Calculated properties

optB86b-vdW run on 6-layer stack of BN in Ab Bc Ca Ab Bc Ab stacking, sites lettered from the bottom, anions in capitals (remark: not checked against measurements) finished: interlayer gap d between layers 1 and 2 from the bottom, measured between facing atomic planes = 3.259 Å, interlayer gap d between layers 2 and 3 from the bottom, measured between facing atomic planes = 3.250 Å, interlayer gap d between layers 3 and 4 from the bottom, measured between facing atomic planes = 3.249 Å, interlayer gap d between layers 4 and 5 from the bottom, measured between facing atomic planes = 3.249 Å, interlayer gap d between layers 5 and 6 from the bottom, measured between facing atomic planes = 3.258 Å